Computed values

We ran DFT-LDA on Ge substituting for Ga (GeGa) (next to 1 P and 3 Sb) in Ga3PSb2 in P3m1, no. 156 (doped with 16.7% germanium) and found that its density of states within about 0.4 eV of the Fermi level is 0.230 states/eV per atom.

We ran AM05 on PtSi2 in Pnnm, no. 58 (remark: doubtful: the k-mesh, or the interpolation on it, may be too coarse) and found that its density of states within about 0.4 eV of the Fermi level is 0.329 states/eV per atom.

We ran HSE on 211 MAX phase AlTi2C and found that its density of states within about 0.4 eV of the Fermi level is 0.264 states/eV per atom.

We ran r²SCAN+SOC on a (100)-oriented surface of In5Pt in P21/m, no. 11 (8.3 Å thick film) and found that its density of states within about 0.4 eV of the Fermi level is 0.458 states/eV per atom.

When the neutral Mg vacancy (VMg) in Ir2Mg2Si in P4/mbm, no. 127 (40-atom supercell) is calculated with HSE, the density of states within about 0.4 eV of the Fermi level is 0.260 states/eV per atom.

We ran HISS on Mo substituting for Nb in Nb3Te4 in P63/m (1 in 12) and found that its density of states within about 0.4 eV of the Fermi level is 0.183 states/eV per atom.

We ran HSE12s on TaTi5C4Si2 in P-3m1 and found that its density of states within about 0.4 eV of the Fermi level is 0.264 states/eV per atom.

We ran r²SCAN on CuCoFe2N in P4/mmm, no. 123 and found that its density of states within about 0.4 eV of the Fermi level is 0.743 states/eV per atom, its spin polarisation near the Fermi level is -66.70 % and its largest spin moment on one atom is 2.586 μB.

When the neutral N vacancy (VN) (next to 3 Mo and 3 Ti) in MoTi2HfN4 in P-3m1, no. 164 (32-atom supercell) is calculated with r²SCAN+SOC, the density of states within about 0.4 eV of the Fermi level is 0.516 states/eV per atom.

We ran vdW-DF3-opt2 on Al3GaP2As2 in I4/mmm and found that its density of states within about 0.4 eV of the Fermi level is 0.426 states/eV per atom and its energy of mixing from Al2PAs and Ga2PAs in the P4/mmm structure is 12.21 meV/atom.

We ran BEEF-vdW on Zn substituting for Cu (ZnCu) (site 1 of 2) in Cu2Ti in P63/mmc, no. 194 (on 1 of 24 sublattice sites) and found that its density of states within about 0.4 eV of the Fermi level is 0.938 states/eV per atom, its spin polarisation near the Fermi level is 25.27 %, its net spin moment of the cell is 18.89 μB and its largest spin moment on one atom is 1.052 μB.

We ran r²SCAN-L on Ag substituting for Mg (AgMg) (site 1 of 3) in Ga3Zr2Mg3 in Pmmm, no. 47 (on 1 of 12 sublattice sites) and found that its density of states within about 0.4 eV of the Fermi level is 0.347 states/eV per atom.

We ran r²SCAN on Ca2Pt3AgGe4 in P-4m2 and found that its density of states within about 0.4 eV of the Fermi level is 0.416 states/eV per atom.

We ran HSE on AlGa5Mg6 in Immm, no. 71 and found that its density of states within about 0.4 eV of the Fermi level is 0.298 states/eV per atom.

When Al6RhIr5 in Cmmm, no. 65 is calculated with r²SCAN, the density of states within about 0.4 eV of the Fermi level is 0.287 states/eV per atom.

We ran GGA-PBEsol on neutral antisite Y on the Al sublattice (YAl) in AlY2CaO in P4/mmm, no. 123 (30-atom supercell) and found that its density of states within about 0.4 eV of the Fermi level is 0.675 states/eV per atom.

When Mn substituting for Co (MnCo) in CoFe2 in I4/mmm, no. 139 (on 1 of 9 sublattice sites) is calculated with r²SCAN+rVV10, the density of states within about 0.4 eV of the Fermi level is 0.407 states/eV per atom, the spin polarisation near the Fermi level is -31.54 % and the largest spin moment on one atom is 3.002 μB.

When RuCo2Ni2Al5 in Amm2 is calculated with SOGGA, the density of states within about 0.4 eV of the Fermi level is 0.480 states/eV per atom, the spin polarisation near the Fermi level is 1.33 % and the largest spin moment on one atom is 0.243 μB.

When Cu substituting for Pd (site 3 of 3) in Fe6CoPd3Ni2 in P4mm (16.7% Cu) is calculated with GGA-PBEsol, the density of states within about 0.4 eV of the Fermi level is 0.874 states/eV per atom, the spin polarisation near the Fermi level is -49.38 %, the net spin moment of the cell is 40.02 μB and the largest spin moment on one atom is 2.824 μB.

We ran GGA-PBEsol on the neutral Pt vacancy (VPt) in SnPtTa6 in Pm-3, no. 200 (32-atom supercell) and found that its density of states within about 0.4 eV of the Fermi level is 1.079 states/eV per atom.

When Nb6Ta in I4/mmm, no. 139 is calculated with OFR2, the density of states within about 0.4 eV of the Fermi level is 1.437 states/eV per atom.

When Li substituting for Ag in Zr2AgSe4 in I41/amd (1 in 4) is calculated with HSE, the density of states within about 0.4 eV of the Fermi level is 0.375 states/eV per atom.

We ran HSE on Y substituting for Pt (YPt) in Cr3Si-type PtTi3 (on 1 of 8 sublattice sites) and found that its density of states within about 0.4 eV of the Fermi level is 0.730 states/eV per atom.

When Ca substituting for Mg (14-fold site) in Mg3Ag4Al in I4/mmm (1 in 15) is calculated with GGA-PBEsol, the density of states within about 0.4 eV of the Fermi level is 0.258 states/eV per atom.

When a neutral native Cr interstitial (Cr_i) in CrFrN2 in Fd-3m, no. 227 (32-atom supercell) is calculated with GGA-PBEsol, the density of states within about 0.4 eV of the Fermi level is 0.436 states/eV per atom, the spin polarisation near the Fermi level is -1.05 %, the net spin moment of the cell is 2.697 μB and the largest spin moment on one atom is 2.238 μB.

When Ga2NiRhSr in I-4m2, no. 119 is calculated with HISS, the density of states within about 0.4 eV of the Fermi level is 0.318 states/eV per atom.

When Ni4Sc3P4 in C2/m, no. 12 is calculated with HSE12s, the density of states within about 0.4 eV of the Fermi level is 0.228 states/eV per atom.

When the neutral Co vacancy (VCo) (next to 4 Co, 1 Ir and 7 Ni) in Ni5Co6Ir in Cmmm, no. 65 (36-atom supercell) is calculated with HSE (remark: doubtful: the cells may be in different spin or electronic states, so their differences needn't come from the stated change), the density of states within about 0.4 eV of the Fermi level is 0.312 states/eV per atom, the spin polarisation near the Fermi level is -30.03 %, the net spin moment of the cell is 48.61 μB and the largest spin moment on one atom is 2.240 μB.

We ran HSE on Na substituting for Al in purple plague (AuAl2) in Fm-3m (1 in 32) (remark: doubtful) and found that its density of states within about 0.4 eV of the Fermi level is 0.309 states/eV per atom.

When the neutral Ir vacancy (VIr) in CuIrLa in C2/m, no. 12 (36-atom supercell) is calculated with r²SCAN, the density of states within about 0.4 eV of the Fermi level is 0.534 states/eV per atom.

When Sn6InCu3Au2 in R-3, no. 148 is calculated with r²SCAN, the density of states within about 0.4 eV of the Fermi level is 0.365 states/eV per atom.

We ran TPSS on a neutral Ru-on-Al antisite (13-fold site) in RuGa2Al6 in P31m (27-atom cell) and found that its density of states within about 0.4 eV of the Fermi level is 0.361 states/eV per atom.